DFT results

amorphous InGaZnO4 (a-InGaZnO4), O atom (bonded to 2 Ga and 1 Zn at 1.82 to 2.00 Å), pristine, quenched model 2; HSE06 on r2SCAN geometries (remark: such values missed their lab check; a learned potential made the glass); ¹⁷O quadrupolar coupling constant C_Q 4.41 MHz